First-principles data

Calculations on WH2(O)F2 + H2 → WH3(O)F + HF (gas-phase protonolysis) with transition-state theory with Eckart tunneling on PBE0-D3(BJ)//ωB97X-D3(BJ) (ωB97X-V for some structures) (remark: the same calculation in ωB97M-V missed its lab check on rates) yield a log₁₀[k_∞(100 °C)/(cm³ molec⁻¹ s⁻¹)] of -26.1, a log₁₀[k_∞(200 °C)/(cm³ molec⁻¹ s⁻¹)] of -23.2, a log₁₀[k_∞(300 °C)/(cm³ molec⁻¹ s⁻¹)] of -21.2 and a log₁₀[k_∞(400 °C)/(cm³ molec⁻¹ s⁻¹)] of -19.9.

Calculations on the vapor-phase conversion of RhCl3 and Si2H6 into RhHCl2 and SiH3SiH2Cl by exchange of ligands with transition-state theory with Eckart tunneling on r2SCAN-D4//ωB97X-D3(BJ) (remark: not checked against measurements; in ωB97M-V at 300 °C it's limited by collisions, so only an upper bound; a ground state's spin is unsure; needs a change of spin, so may be far slower; overstated, as the saddle lies below the reactants; a path in another spin may be far faster) yield a log10 of the high-pressure rate constant k_∞ (cm³ molecule⁻¹ s⁻¹) on the triplet potential energy surface at T = 100 °C of -9.5, a log10 of the high-pressure rate constant k_∞ (cm³ molecule⁻¹ s⁻¹) on the triplet potential energy surface at T = 200 °C of -9.4, a log10 of the high-pressure rate constant k_∞ (cm³ molecule⁻¹ s⁻¹) on the triplet potential energy surface at T = 300 °C of -9.4 and a log10 of the high-pressure rate constant k_∞ (cm³ molecule⁻¹ s⁻¹) on the triplet potential energy surface at T = 400 °C of -9.4.

With transition-state theory with Eckart tunneling on PBE0-D3(BJ)//ωB97X-D3(BJ), we obtain for the vapor-phase conversion of Rh(CH3)F5 and Al(CH3)3 into Rh(CH3)2F4 and Al(CH3)2F by exchange of ligands (remark: not checked against measurements; in ωB97M-V at 300 °C it's limited by collisions, so only an upper bound; a species has a lower, rearranged form; needs a change of spin, so may be far slower; a far lower saddle may exist; overstated, as the saddle lies below the reactants; the pair may be trapped as a complex; a path in another spin may be far faster; a species is a high-lying quartet, not what would really form) a common logarithm of the quartet-path rate coefficient (cm³ molec⁻¹ s⁻¹) in the high-pressure limit (HPL) at 100 °C of -9.5, a common logarithm of the quartet-path rate coefficient (cm³ molec⁻¹ s⁻¹) in the high-pressure limit (HPL) at 200 °C of -9.5, a common logarithm of the quartet-path rate coefficient (cm³ molec⁻¹ s⁻¹) in the high-pressure limit (HPL) at 300 °C of -9.4 and a common logarithm of the quartet-path rate coefficient (cm³ molec⁻¹ s⁻¹) in the high-pressure limit (HPL) at 400 °C of -9.4.

Calculations on the gas-phase ligand exchange TiBr4 + GeH4 → TiHBr3 + GeH3Br with transition-state theory with Eckart tunneling on PBE0-D3(BJ)//ωB97X-D3(BJ) (remark: not checked against measurements) yield a log₁₀[k_∞(100 °C)/(cm³ molec⁻¹ s⁻¹)] of -30.4, a log₁₀[k_∞(200 °C)/(cm³ molec⁻¹ s⁻¹)] of -26.6, a log₁₀[k_∞(300 °C)/(cm³ molec⁻¹ s⁻¹)] of -24.1 and a log₁₀[k_∞(400 °C)/(cm³ molec⁻¹ s⁻¹)] of -22.4.

Calculations on the reaction CpNi(NO)(g) + CH3OH(g) → Ni(CH3O)(NO)(g) + C5H6(g) with transition-state theory with Eckart tunneling on r2SCAN-D4//ωB97X-D3(BJ) (remark: the same calculation in ωB97M-V missed its lab check on rates; spin-contaminated) yield a log₁₀[k_∞(100 °C)/(cm³ molec⁻¹ s⁻¹)] of -27.4, a log₁₀[k_∞(200 °C)/(cm³ molec⁻¹ s⁻¹)] of -24.3, a log₁₀[k_∞(300 °C)/(cm³ molec⁻¹ s⁻¹)] of -22.3 and a log₁₀[k_∞(400 °C)/(cm³ molec⁻¹ s⁻¹)] of -20.9.

Calculations on the gas-phase ligand exchange Pt(CH3)3Cp + SiH3N(CH3)2 → Pt(N(CH3)2)(CH3)2Cp + SiH3CH3 with transition-state theory with Eckart tunneling on r2SCAN-D4//ωB97X-D3(BJ) (remark: not checked against measurements) yield a log₁₀[k_∞(100 °C)/(cm³ molec⁻¹ s⁻¹)] of -41.2, a log₁₀[k_∞(200 °C)/(cm³ molec⁻¹ s⁻¹)] of -36.1, a log₁₀[k_∞(300 °C)/(cm³ molec⁻¹ s⁻¹)] of -32.7 and a log₁₀[k_∞(400 °C)/(cm³ molec⁻¹ s⁻¹)] of -30.3.

With transition-state theory with Eckart tunneling on PBE0-D3(BJ)//ωB97X-D3(BJ), we obtain for TiI4 + PH3 → Ti(PH2)I3 + HI (gas-phase protonolysis) (remark: the same calculation in ωB97M-V missed its lab check on rates) a log₁₀[k_∞(100 °C)/(cm³ molec⁻¹ s⁻¹)] of -30.4, a log₁₀[k_∞(200 °C)/(cm³ molec⁻¹ s⁻¹)] of -26.7, a log₁₀[k_∞(300 °C)/(cm³ molec⁻¹ s⁻¹)] of -24.1 and a log₁₀[k_∞(400 °C)/(cm³ molec⁻¹ s⁻¹)] of -22.3.

Calculations on the gas-phase abstraction GaF3 + SiCl3 → GaF2 + SiCl3F with transition-state theory with Eckart tunneling on r2SCAN-D4//ωB97X-D3(BJ) (remark: overstated, as the saddle lies below the reactants) yield a log₁₀[k_∞(100 °C)/(cm³ molec⁻¹ s⁻¹)] of -9.9, a log₁₀[k_∞(200 °C)/(cm³ molec⁻¹ s⁻¹)] of -10.7, a log₁₀[k_∞(300 °C)/(cm³ molec⁻¹ s⁻¹)] of -11.3 and a log₁₀[k_∞(400 °C)/(cm³ molec⁻¹ s⁻¹)] of -11.8.

Calculations on the gas-phase insertion GeH4 + SiHCl → GeH3SiH2Cl with transition-state theory with Eckart tunneling on CCSD(T)//ωB97X-D3(BJ) (remark: the same calculation in ωB97M-V missed its lab check on rates; a lower saddle may exist; may be far slower at low pressure; its basis overbinds saddles with such heavy atoms, so the barrier is probably too low) yield a log₁₀[k_∞(100 °C)/(cm³ molec⁻¹ s⁻¹)] of -15.6, a log₁₀[k_∞(200 °C)/(cm³ molec⁻¹ s⁻¹)] of -15.0, a log₁₀[k_∞(300 °C)/(cm³ molec⁻¹ s⁻¹)] of -14.6 and a log₁₀[k_∞(400 °C)/(cm³ molec⁻¹ s⁻¹)] of -14.3.

Calculations on the gas-phase abstraction WH2Cp2 + Br → WHCp2 + HBr with transition-state theory with Eckart tunneling on ωB97M-V//ωB97X-D3(BJ) (remark: not checked against measurements; in ωB97M-V at 300 °C it's limited by collisions, so only an upper bound; overstated, as the saddle lies below the reactants; strong spin-orbit coupling is left out) yield a log₁₀[k_∞(100 °C)/(cm³ molec⁻¹ s⁻¹)] of -9.6, a log₁₀[k_∞(200 °C)/(cm³ molec⁻¹ s⁻¹)] of -9.5, a log₁₀[k_∞(300 °C)/(cm³ molec⁻¹ s⁻¹)] of -9.5 and a log₁₀[k_∞(400 °C)/(cm³ molec⁻¹ s⁻¹)] of -9.4.

With transition-state theory with Eckart tunneling on ωB97M-V//ωB97X-D3(BJ), we obtain for the gas-phase oxidative addition IrCl3 + CH3CH2I → Ir(C2H5)Cl3I (remark: this method missed its lab check on rates; part of the path wasn't followed, so the barrier may be higher; needs a change of spin, so may be far slower; another path, which needs no crossing of spins, may set the rate; overstated, as the saddle lies below the reactants; may be far slower at low pressure; strong spin-orbit coupling is left out; backside and radical paths weren't searched) a log₁₀ k_∞ at 100 °C (singlet PES, k_∞ in cm³ molec⁻¹ s⁻¹) of -15.1, a log₁₀ k_∞ at 200 °C (singlet PES, k_∞ in cm³ molec⁻¹ s⁻¹) of -15.3, a log₁₀ k_∞ at 300 °C (singlet PES, k_∞ in cm³ molec⁻¹ s⁻¹) of -15.3 and a log₁₀ k_∞ at 400 °C (singlet PES, k_∞ in cm³ molec⁻¹ s⁻¹) of -15.4.

With transition-state theory with Eckart tunneling on PBE0-D3(BJ)//ωB97X-D3(BJ), we obtain for the gas-phase protolysis Al(CH3)2Cl + (CH3)3CNH2 → Al((CH3)3CNH)(CH3)Cl + CH4 (remark: the same calculation in ωB97M-V missed its lab check on rates) a log₁₀[k_∞(100 °C)/(cm³ molec⁻¹ s⁻¹)] of -16.1, a log₁₀[k_∞(200 °C)/(cm³ molec⁻¹ s⁻¹)] of -16.0, a log₁₀[k_∞(300 °C)/(cm³ molec⁻¹ s⁻¹)] of -15.9 and a log₁₀[k_∞(400 °C)/(cm³ molec⁻¹ s⁻¹)] of -15.8.

With transition-state theory with Eckart tunneling on PBE0-D3(BJ)//ωB97X-D3(BJ), we obtain for the vapor-phase conversion of WH3(O)Cl and SiH4 into WH4(O) and SiH3Cl by exchange of ligands (remark: not checked against measurements) a log₁₀[k_∞(100 °C)/(cm³ molec⁻¹ s⁻¹)] of -23.9, a log₁₀[k_∞(200 °C)/(cm³ molec⁻¹ s⁻¹)] of -20.9, a log₁₀[k_∞(300 °C)/(cm³ molec⁻¹ s⁻¹)] of -19.3 and a log₁₀[k_∞(400 °C)/(cm³ molec⁻¹ s⁻¹)] of -18.4.

Calculations on SiH3N(CH3)2 + (CH3)2NNH2 → SiH3NHN(CH3)2 + HN(CH3)2 (gas-phase protonolysis) with transition-state theory with Eckart tunneling on PW6B95-D3(BJ)//ωB97X-D3(BJ) (remark: the same calculation in ωB97M-V missed its lab check on rates) yield a log₁₀[k_∞(100 °C)/(cm³ molec⁻¹ s⁻¹)] of -29.2, a log₁₀[k_∞(200 °C)/(cm³ molec⁻¹ s⁻¹)] of -26.5, a log₁₀[k_∞(300 °C)/(cm³ molec⁻¹ s⁻¹)] of -24.7 and a log₁₀[k_∞(400 °C)/(cm³ molec⁻¹ s⁻¹)] of -23.4.

Calculations on the gas-phase reaction Ru(cyclo[CHCHCHCHN])(EtCp) + Si(CH3)(OSiH3)3 → Ru(cyclo[CHCHCHCHN])(CH3) + Si(OSiH3)3(cyclo[C(CH2CH3)CHCHCHCH]) (second reactant: a molecular model of a methyl; surface modeled: a low-k organosilicate) with transition-state theory with Eckart tunneling on PW6B95-D3(BJ)//ωB97X-D3(BJ) (remark: not checked against measurements) yield a log₁₀[k_∞(100 °C)/(cm³ molec⁻¹ s⁻¹)] of -61.2, a log₁₀[k_∞(200 °C)/(cm³ molec⁻¹ s⁻¹)] of -51.8, a log₁₀[k_∞(300 °C)/(cm³ molec⁻¹ s⁻¹)] of -45.7 and a log₁₀[k_∞(400 °C)/(cm³ molec⁻¹ s⁻¹)] of -41.4.

With transition-state theory with Eckart tunneling on PW6B95-D3(BJ)//ωB97X-D3(BJ), we obtain for TaHI4 + H2 → TaH2I3 + HI (gas-phase protonolysis) (remark: the same calculation in ωB97M-V missed its lab check on rates) a log₁₀[k_∞(100 °C)/(cm³ molec⁻¹ s⁻¹)] of -29.5, a log₁₀[k_∞(200 °C)/(cm³ molec⁻¹ s⁻¹)] of -25.7, a log₁₀[k_∞(300 °C)/(cm³ molec⁻¹ s⁻¹)] of -23.1 and a log₁₀[k_∞(400 °C)/(cm³ molec⁻¹ s⁻¹)] of -21.4.